Simulation summary

In the lab, bulk TlSbS2 (P-1) shows a band gap of 1.56 eV (300 K, indirect, reflectivity). According to sX-LDA, the (0 0 1) surface plane of weissbergite (thallium antimony sulfide) (11.2 Å thin film) has a calculated band gap Eg of 1.80 eV.

According to vdW-DF-cx, Ta2V2Cr3W5Mo4 (space group I-42m) has a calculated band gap Eg of 0.00 eV.

According to r2SCAN+D3(BJ), a 2D sheet of CuF3 (copper(III) fluoride) (space group C2/m) (thickness 1 layer) has a calculated band gap Eg of 1.77 eV.

At the HSEsol level, RuPdGa2 (space group Fm-3m) shows a calculated band gap Eg of 0.00 eV.

At the N12-SX level, the (100) surface of HgZn2SSe2 (space group I-4m2) (8.0 Å film) shows a calculated band gap Eg of 1.93 eV.

According to HSE12s, a (010) film of Ca2VO4 (about 14 Å thick (on the ordered crystal's own axes)) has a calculated band gap Eg of 4.08 eV.

At the DFT-HSE06 level, Ir4Rh4Ni (space group I4/mmm) shows a calculated band gap Eg of 0.00 eV.

At the HSE12 level, Hg2Mg2Zn2SSe5 (space group Cm) shows a calculated band gap Eg of 2.02 eV.

At the DFT-HSE06 level, the (0 0 1) surface plane of Pd6Au5Ag (space group P2/m) (13.7 Å thin film) shows a calculated band gap Eg of 0.00 eV.

According to HSEsol+SOC, the (11-20) surface plane of Y2LuScO6 (space group P-6m2) (3.6 Å thin film) has a calculated band gap Eg of 4.62 eV.

At the HISS level, the (0 0 1) surface plane of Tl2HgSiTe4 (space group I-42m) (14.0 Å thin film) shows a calculated band gap Eg of 0.00 eV.

At the HISS level, AcCuTeO6 (space group P312) shows a calculated band gap Eg of 3.30 eV.

According to DFT-HSE06, the (1 0 0) surface plane of SrLa5Ag6 (space group Cmmm) (8.0 Å thin film) has a calculated band gap Eg of 0.00 eV.

According to DFT-HSE06, BaRh2Zn2 (space group I4/mmm) has a calculated band gap Eg of 0.00 eV.

At the DFT (LDA) level, the (1 1 0) surface plane of L21 ZrCo2Al (10.6 Å thin film) shows a calculated band gap Eg of 0.00 eV.

According to DFT (LDA), the (010) surface of NiAgCu2Al6 (space group Cm) (4.1 Å film) has a calculated band gap Eg of 0.00 eV.